{"formula": "B5P3AsSb", "sg": "R3m", "xc": "PBE0", "calculated Eg^dir [eV]": 3.181}
{"formula": "Ge6 S1 Te5", "sg": "P-3m1", "xc": "hybrid DFT (HSE06)", "calculated Eg^dir [eV]": 0.460}
{"formula": "Ba1 S3 Si1", "sg": "C2/m", "case": "on the lattice of BaSiSe3", "xc": "hybrid DFT (HSE06)", "calculated Eg^dir [eV]": 4.196}
{"formula": "Al2 In4 N1 P5", "sg": "Pm", "xc": "hybrid DFT (HSE06)", "calculated Eg^dir [eV]": 0.445, "harmonic mean of the directional hole effective masses [mₑ]": 0.217}
{"formula": "BaSr3Te4", "sg": "Pm-3m", "xc": "r²SCANh", "calculated Eg^dir [eV]": 2.579}
{"formula": "Mg1 Te3 Zn2", "sg": "P31m", "xc": "hybrid DFT (HSE06)", "calculated Eg^dir [eV]": 2.236}
{"formula": "Si1 Te2", "sg": "P21/c", "xc": "HSE06+D3(BJ)", "calculated Eg^dir [eV]": 1.912}
{"formula": "Ga1 K2 Lu1 O4", "sg": "P2/m", "xc": "DFT (PBEsol)", "calculated Eg^dir [eV]": 2.347}
{"formula": "As1 Ge1 Na1", "sg": "R3m", "xc": "hybrid DFT (HSE06)", "calculated Eg^dir [eV]": 1.192}
{"formula": "S3 Se5 Sn3 Ti1", "sg": "P3m1", "xc": "DFT-LDA", "remark": "doubtful: the gap is so narrow that the bands may be crossed or inverted", "calculated Eg^dir [eV]": 0.291}
{"formula": "Hf1 Se4 Sr2", "sg": "Pbam", "xc": "RS-DDH+SOC", "calculated Eg^dir [eV]": 1.970}
{"formula": "Cl1 Cu1 O2 Sr2", "sg": "R-3m", "case": "on the lattice of Sr2CuO2Br", "xc": "DD-PBE0", "calculated Eg^dir [eV]": 5.291}